Computed values

Compound; System; Functional; d_Cu-Cl (mean, added atom–substrate bonds) [Å]
fcc Cu(111) with a single Cl adatom per supercell; lateral cell area of 89 Å²; r2SCAN; 2.36